Simulation summary

amorphous 3:1:2 indium-gallium-zinc oxide, In atom (bonded to 6 O at 2.09 to 2.32 Å), defect-free, quenched sample 7 by r2SCAN with semicore states (remark: such values missed their lab check, which had only other elements; a learned potential made the glass) → nuclear quadrupole interaction constant C_Q(¹¹⁵In) 247 MHz
low-density amorphous structure of InGaZnO4 at 4.75 grams per cubic centimetre, In atom (bonded to 5 O; 3.65 Å from the defect) at interstitial H (charge +1; as a hydroxyl; nearest metals Ga at 2.6 Å, In at 2.8 Å, Ga at 2.9 Å, Zn at 3.0 Å and Zn at 3.4 Å) by DFT (r2SCAN) (remark: such values missed their lab check, which had only other elements; a learned potential made the glass; the sign means little, as η is near 1) → nuclear quadrupole interaction constant C_Q(¹¹⁵In) 268 MHz, η (EFG) 0.95
amorphous In-Ga-Zn oxide (In:Ga:Zn = 4:2:3), In atom (bonded to 5 O; to 6 O without the defect; 2.16 Å from the defect) at an O vacancy holding one H (charge -1; as H on metal; the missing O was bonded to 3 In and 1 Zn; nearest metals In at 1.9 Å, In at 2.2 Å, In at 2.2 Å, In at 2.4 Å and Zn at 2.9 Å) by HSE06 on r2SCAN geometries (remark: such values missed their lab check, which had only other elements; a learned potential made the glass; it may ionize in a larger cell; metals trap two of the electrons, and in HSE06 such forms are almost never as stable as charge +1) → nuclear quadrupole interaction constant C_Q(¹¹⁵In) -367 MHz
amorphous In2O3, In atom (bonded to 5 O; 3.22 Å from the defect) at interstitial H (charge -1; as a hydroxyl; nearest metals In at 2.6 Å, In at 2.6 Å, In at 2.8 Å, In at 2.9 Å and In at 3.0 Å) by DFT (r2SCAN) (remark: such values missed their lab check, which had only other elements; a learned potential made the glass; it may ionize in a larger cell; metals trap two of the electrons, and in HSE06 such forms are almost never as stable as charge +1; includes a lasting rearrangement of the glass) → nuclear quadrupole interaction constant C_Q(¹¹⁵In) 286 MHz, η (EFG) 0.26
amorphous 5:1:3 indium-gallium-zinc oxide, In atom (bonded to 6 O; 3.90 Å from the defect) at interstitial H (charge +1; as a hydroxyl; nearest metals Zn at 2.4 Å, In at 2.7 Å, Ga at 2.8 Å, In at 2.8 Å and Zn at 3.0 Å) by HSE06 on r2SCAN geometries (remark: such values missed their lab check, which had only other elements; a learned potential made the glass) → nuclear quadrupole interaction constant C_Q(¹¹⁵In) -141 MHz
amorphous 3:1:1 indium-gallium-zinc oxide, In atom (bonded to 6 O at 2.11 to 2.25 Å), defect-free, quenched sample 3 by r2SCAN with semicore states (remark: such values missed their lab check, which had only other elements; a learned potential made the glass) → nuclear quadrupole interaction constant C_Q(¹¹⁵In) -92 MHz
amorphous 10:1:1 indium-gallium-zinc oxide, In atom (bonded to 5 O; 3.22 Å from the defect) at an O vacancy holding one H (charge +1; as H on metal; the missing O was bonded to 4 In; nearest metals In at 2.2 Å, In at 2.2 Å, In at 2.3 Å, In at 2.3 Å and In at 3.4 Å) by DFT (r2SCAN) (remark: such values missed their lab check, which had only other elements; a learned potential made the glass) → nuclear quadrupole interaction constant C_Q(¹¹⁵In) 193 MHz, η (EFG) 0.89
amorphous indium-zinc oxide (1:1 In:Zn), In atom (neighbours O at 2.07, 2.09, 2.10 and 2.23 Å; H at 1.95 Å; nearest metal In at 3.11 Å; 1.95 Å from the defect) at interstitial H (charge -1; as H on metal; nearest metals In at 2.0 Å, In at 2.0 Å, Zn at 2.8 Å, In at 2.9 Å and In at 3.8 Å) by LAK on r2SCAN geometries (remark: such values missed their lab check, which had only other elements; a learned potential made the glass; usually not the lowest form at this charge) → nuclear quadrupole interaction constant C_Q(¹¹⁵In) -151 MHz, η (EFG) 0.69